First-principles data

HISS + transition-state theory with r2SCAN prefactors predicts that oxygen vacancy (V_O) in low-density amorphous InGaZnO₄ (ρ = 5.53 g/cm³) (remark: a learned potential made the glass; not checked against measurements) has a SD over samples of the activation energy for defect diffusion (charge +2, 100–400 °C) of 0.17 eV.
HSE06 + transition-state theory with r2SCAN prefactors gives H interstitial in an amorphous In-Zn mixed oxide (In:Zn = 1:1 by moles of metal) (remark: a learned potential made the glass; the activation energy is too high, to judge by measurements) a SD over samples of the activation energy for defect diffusion (charge +1, 100–400 °C) of 0.16 eV.